{"formula": "W(110) (clean surface)", "case": "reaction MoOF4 → MoF4* + O* at a full inhibitor layer of butanethiol (bound by BuSH → C4H9S* + ½ H2; 6.1 per nm²), 1.48 nm² supercell", "xc": "rev-vdW-DF2//r2SCAN+rVV10", "remark": "not checked against measurements; from a constrained structure, not a true saddle; the inhibitors move aside, over an unknown barrier; the top may be a constrained point on the way into the layer", "ΔE‡ relative to the separated reactants [eV]": 1.00, "transition-state energy difference between the inhibited and uninhibited surfaces (inhibited − uninhibited, each at its best site) [eV]": 4.59}
{"formula": "Ru(0001) (clean surface)", "case": "reaction Mn(EtCp)2 → C14H17Mn* + H* (by C-H scission; Mn(EtCp)2 = bis(ethylcyclopentadienyl)manganese), 1.01 nm² supercell", "xc": "r2SCAN+rVV10", "remark": "this method missed its lab check on barriers; crowded by its periodic images; the gas's spin state is unsure", "ΔE‡ relative to the separated reactants [eV]": -4.28}
{"formula": "bare TiN(100) surface", "case": "reaction Ru(EtCp)2 → C14H17Ru* + H* (by C-H scission, on the surface's metal atoms; Ru(EtCp)2 = bis(ethylcyclopentadienyl)ruthenium) at a full inhibitor layer of CF3C2H4SH (bound by CF3C2H4SH → C3H4SF3* + ½ H2; 5.6 per nm²), 1.78 nm² supercell", "xc": "optB88-vdW//r2SCAN+rVV10", "remark": "not checked against measurements; from a constrained structure, not a true saddle", "ΔE‡ relative to the separated reactants [eV]": 5.96, "energy barrier with respect to the adsorbed state [eV]": 6.90, "transition-state energy difference between the inhibited and uninhibited surfaces (inhibited − uninhibited, each at its best site) [eV]": 5.75}